Calculated properties

CoTi$_{2}$O$_{4}$ (space group Fd$\bar{3}$m) by PBEsol+DMFT → largest local d moment surviving at long times in the paramagnet 2.859 μ_B, maximum instantaneous local moment of a d shell 2.890 μ_B
CsTlHg$_{2}$Sb$_{2}$ (space group P$\bar{3}$m1) by r²SCANh → V/N 36.3 Å³ per atom
ordered Sn$_{1.5}$Ge$_{3.5}$C$_{3}$ (space group R3m) by r2SCAN → near-Fermi-level density of states (DOS, window half-width ≈ 0.4 eV) 0.128 states/eV per atom
C$_{6}$H$_{18}$Cr$_{2}$N$_{12}$ (space group R$\bar{3}$), +1.6% uniaxial strain along [1-100], other dimensions held by rVV10 → net spin moment 0.16 μ_B/atom
Ru7Si2O12 (space group C2/c) by rMS-RPBEl → V/N 10.7 Å³ per atom
orthorhombic BaSi2 (space group Pnma), +0.75% biaxial strain in the (010) plane by r2SCAN → directionally averaged hole effective mass (harmonic mean) 0.540 m_e, strain energy 0.560 meV per atom, ⟨σ$_{∥}$⟩ (tension positive) 0.453 GPa
C$_{5}$FeO$_{5}$ (space group C2/c), at 1.5 GPa by rVV10 → average electron effective mass 4.42 m_e
TiW$_{3}$S$_{4}$Se$_{4}$ (space group P3m1) by rVV10 → ΔH$_{f}$ -0.77 eV per atom
LaFe$_{4}$Al$_{8}$ (space group I4/mmm), -1.5% biaxial strain in the (001) plane by r²SCAN+rVV10 (remark: doubtful) → V/N 14.7 Å³ per atom
InGa2TeSe2, sheet, +3% uniaxial strain in its plane, at right angles to a shortest lattice vector by HSE06@PBE (remark: doubtful) → E$_{vac}$ − E$_{CBM}$ 3.91 eV
YGaCO (space group R$\bar{3}$m), on the lattice of YAlCO by PBEsol → elastic constant C$_{33}$ 265.6 GPa, elastic constant C$_{44}$ 90.48 GPa, ν (Hill average) 0.253, speed of sound (longitudinal, polycrystalline) 7.184 km s⁻¹, polycrystalline transverse sound velocity 4.132 km s⁻¹, Debye temperature derived from elastic moduli 578.4 K
MnNi$_{5}$Al$_{4}$ (space group P4/mmm) by MACE-MPA-0 (machine-learned potential) → elastic constant C$_{44}$ 114.3 GPa, ν (Hill average) 0.327
FeCoPd$_{4}$Si$_{10}$ (space group C2/m) by PET-OMat-S (machine-learned potential) (remark: without LO-TO splitting) → highest Γ-point phonon frequency 448 cm⁻¹
Heusler ScPt$_{2}$Al by HSE06 → calculated energy band gap 0.00 eV
pyrite iridium oxide by r2SCAN → lattice constant a 4.881 angstrom, theoretical density 12.81 g cm⁻³, mean nearest-neighbour distance 1.997 angstrom; vs measured: IrO2 (tetragonal, P42/mnm): density = 11.7 g/cm³ (298 K)
Ag5Al4 (space group I4/mmm) by EAM (force field) → arithmetic mean of the Voigt and Reuss shear moduli 29.62 GPa, Young's modulus (Voigt–Reuss–Hill average) 81.35 GPa, ΔE (vs. P$\bar{1}$ phase) -1.57 meV per atom, ν (Hill average) 0.373, speed of sound (longitudinal, polycrystalline) 4.531 km s⁻¹, polycrystalline transverse sound velocity 2.037 km s⁻¹
KUCuS3 (space group Cmcm), +1.5% uniaxial strain along [001] by AM05 → net spin moment 0.33 μ_B/atom
MoPtAu (space group Cmmm) by HSE06 → K$_{0}$ 230 GPa
KYIn$_{2}$Cl$_{6}$ (space group R3), +3% shear strain between [1-100] and [0001] by HSE06 → calculated E$_{g}$ (direct) 4.776 eV, strain energy 0.543 meV per atom, tangential stress 0.163 GPa
CaInF$_{6}$ (space group Fm$\bar{3}$m), -1.5% biaxial strain in the (001) plane by PBEsol (remark: doubtful: the average over energy may be far from the value at the Fermi level itself, and can even change the other way) → near-Fermi-level density of states (DOS, window half-width ≈ 0.2 eV) 1.709 states/eV per atom
SrMg6Al2 (space group P4/mmm), +1.5% biaxial strain in the (001) plane by r2SCAN → ⟨σ$_{∥}$⟩ (tension positive) 0.397 GPa
CrNi$_{3}$Se$_{2}$S$_{2}$ (space group Cmm2) by optB86b-vdW → near-Fermi-level density of states (DOS, window half-width ≈ 0.2 eV) 1.019 states/eV per atom
Co$_{2}$Ga$_{2}$Se$_{5}$ (space group P$\bar{3}$m1), on the lattice of Mn2Ga2Se5 by HSEsol → maximum atom-resolved spin moment 1.452 μ_B
Nb2AlSn3 (space group Fdd2) by r²SCAN+rVV10 → near-Fermi-level density of states (DOS, window half-width ≈ 0.4 eV) 0.465 states/eV per atom